First-principles data

formula & symmetry & case & method & computed band gap [eV] \\
\hline
La2HfZrPt2 & Ibam & (001) surface, 4.7 Å film & HSE06 & 0.0 \\
AuCu₂ & I4/mmm, No. 139 & - & HISS+SOC & 0.0 \\
CaY₂Au₂CuIn₃ & Amm2, No. 38 & (110) surface, 3.6 Å thick film & LDA & 0.0 \\
Zr₃Pd₄As₄ & I4̄2m, No. 121 & - & HISS & 0.8 \\
Na5InO4 & Pmmn & (001) surface, 10.9 Å film & r2SCAN+rVV10 & 1.6 \\
DyNiIn₂ & Cmcm, No. 63 & (001) surface, 3.7 Å thick film & HSE06 & 0.0 \\
K₄AgCl₅ & I4, No. 79 & - & LDA & 2.8 \\
AsSe₂ & C2/m, No. 12 & two-dimensional crystal, 2L & HISS+SOC & 1.5 \\